formula; symmetry; theory; result
CaMg2As2; P-3m1, No. 164; MACE-MPA-0 (machine-learned potential); E_form -0.95 eV/atom
PbZnSe2; Cm; r²SCAN; lowest optical phonon frequency at Γ (imaginary shown as negative) 33.19 cm^-1
LuBiO2S; P3m1, No. 156; PET-OMAD-S (machine-learned potential); volume per atom 16.6 Å³ per atom
Ca6SnO8; Fm-3m, No. 225; r²SCAN; volume per atom 14.4 Å³ per atom